Simulation summary

α-MoO3 (010), clean surface, ligand transfer O* + PF5 → O-PF4* + F*, which hands F to a top Mo atom (originally bonded to 6 O), 1.29 nm^2 surface supercell by HSE06-D3(BJ)//r²SCAN+rVV10 (remark: not checked against measurements; the ligand ends on another atom; the slab may be too thin) → reaction energy (from the separated reactants to the product) 0.70 eV
InGaZnO4 (amorphous, quench rate = 270 K/ps), O atom (neighbours Zn at 2.03 Å (which has 5 O), In at 2.05 Å (6 O), In at 2.14 Å (4 O); 3.57 Å from the defect) at an O vacancy with one H 3.0 Å away (charge -1; as H on metal; the missing O was bonded to 1 In, 1 Ga and 1 Zn; the metals nearest to the vacant site are Zn at 1.6 Å, In at 2.0 Å, Ga at 2.5 Å, Zn at 3.1 Å and Zn at 3.5 Å) by r²SCAN ΔSCF (remark: not checked against measurements; a learned potential made the glass; it may ionize in a larger cell; metals trap two of the electrons, and in HSE06 such forms are almost never as stable as charge +1; includes a lasting rearrangement of the glass; without the cell's charged background, about 0.2 eV higher per unit of positive charge) → core-level O 1s binding-energy shift (relative to its element's mean in the defect-free film) -1.50 eV
hydroxylated α-cristobalite SiO2(101) (single silanols, 4.9 OH/nm²), band of the O-H stretch of hydrogen-bonded OH bonded to Hf and Si (one mode per cell) at the reacting site before the step O-HfI3* + H → O-HfI2* + HI (earlier: HfI4 binds at O-H and loses I as HI), supercell cross-section 1.6 nm² by r²SCAN+rVV10 (remark: such values missed their lab check in r2SCAN+rVV10) → harmonic wavenumber 3491 cm-1, harmonic wavenumber with D in place of H 2543 cm-1
amorphous Ga2O3, O atom (bonded to 3 Ga; 2.52 Å from the defect) at an O vacancy with one H 3.0 Å away (charge -1; as H on metal; the missing O was bonded to 3 Ga; the metals nearest to the vacant site are Ga at 1.0 Å, Ga at 1.8 Å, Ga at 2.5 Å, Ga at 3.0 Å and Ga at 3.2 Å) by r2SCAN (remark: such values missed their lab check; a learned potential made the glass; metals trap two of the electrons; includes a lasting rearrangement of the glass) → quadrupole coupling C_Q of ¹⁷O 3.21 MHz, field-gradient asymmetry η 0.85
gaseous MoO2(acac), name: (acetylacetonato)dioxomolybdenum by binary-encounter-Bethe (BEB) theory on G0W0 levels//ωB97X-D3(BJ) (remark: not checked against measurements) → peak total electron-impact ionization cross section 22.9 Å², electron energy at the peak of the ionization cross section 84 eV
4H-SiC (P63mc), Cl on C's site next to Ti on Si's site, 4H polytype, charge -1, spin 1, on the quasi-cubic site of C and the quasi-cubic site of Si, about Cs symmetry, nucleus: Si with 4 C at 1.82 to 1.94 Å, 2.69 Å from the atom with the most spin, mean of 2 alike by DD-PBE0 on HSE06 geometries (remark: the isotropic part lacks core polarization) → isotropic ²⁹Si hyperfine coupling a -9.45 MHz, axial ²⁹Si hyperfine coupling b (A∥ = a + 2b) -0.36 MHz
V_O with added S near the a-La2O3/a-SiO2 interface, 1.8 Å deep in a-La2O3, measured from interface 1 by HSE06 (remark: one site in one model; the defect moves or rebonds away from this site; includes a wider rearrangement of the stack; its depth differs with its charge; not checked against measurements) → binding energy (positive if bound) relative to a free S atom (charge 0 before and after) 7.85 eV, binding energy (positive if bound) relative to a free S atom (Fermi level at the CBM of amorphous La2O3) 7.85 eV
amorphous InZnO_x (In/Zn = 2/1), Zn atom (bonded to 5 O; 3.58 Å from the defect) at interstitial H (charge -1; as H on metal; nearest metals In at 1.9 Å, In at 1.9 Å, In at 2.5 Å, In at 3.1 Å and In at 3.4 Å) by r2SCAN (remark: not checked against measurements; a learned potential made the glass; the structure isn't a minimum in HSE06; usually not the lowest form at this charge; includes a lasting rearrangement of the glass; without the cell's charged background, about 0.2 eV higher per unit of positive charge; with the core hole its sign may differ) → initial-state Zn 1s binding-energy shift (relative to its element's mean in the defect-free film) 0.08 eV, initial-state Zn 1s binding-energy shift (relative to the same atom without the defect) -0.01 eV
substitutional Co on Si sites at the (101) twin boundary of C54-TiSi2, in place of one silicon atom 2.1 Å off the boundary plane, one impurity atom per 0.80 nm², indexed with a < b < c by r2SCAN (remark: not checked against measurements) → segregation energy from a substitutional site in bulk TiSi2 (negative if bound) -0.20 eV
Sn on Si's site near the interface of pseudomorphic Si0.75Ge0.25 on Si(001), 2.1-Å depth into Si0.75Ge0.25 relative to interface 1, bonded to 4 Si atoms by HSE06 (remark: one site in one model; shallow levels aren't counted) → stable charge across the gap of Si0.75Ge0.25 0.00 e
clean AlN(10-10) slab, surface Al atom (bonded to 4 N, and to Zr of the adsorbate; 1.0 Å below the adsorbate-free surface's top heavy atom) beside reacted ZrCp(NMe2)3 (split into C9H17N2Zr (on Al and N) and C2H6N (on Al)), coverage 0.59 × 10¹⁴ cm⁻² by PBEsol ΔSCF on r²SCAN+rVV10 geometries (remark: its lab check passed, but had no case like this; other products may be lower) → core-level Al 2p3/2 binding-energy shift (relative to the substrate's own line) 0.17 eV
MoCl5 on N(CH3)2-covered, Si-terminated Mo3Si(110) (N(CH3)2 coverage 3.0 nm⁻²), cell cross-section 1.35 nm^2 by optB88-vdW//rev-vdW-DF2 (remark: the same calculation in rev-vdW-DF2 missed its lab check on clean surfaces; the layer rearranges into a higher form than its reference, and a lower one may exist; it may split as it lands) → change in adsorption energy from the clean surface (positive if weaker) 0.46 eV